a-InGaZnO$_{4}$, O atom (bonded to 2 In and 1 Ga; to 2 In, 1 Ga and 1 Zn without the defect; 1.80 Å from the defect) at interstitial H (charge +1; as a hydroxyl; nearest metals Zn at 2.5 Å, In at 2.6 Å, Ga at 3.0 Å, In at 3.0 Å and In at 3.2 Å)
functional: LAK on r²SCAN geometries
remark: such values missed their lab check; a learned potential made the glass; includes a lasting rearrangement of the glass; the sign means little, as η is near 1
¹⁷O quadrupolar coupling constant C_Q: 3.43 MHz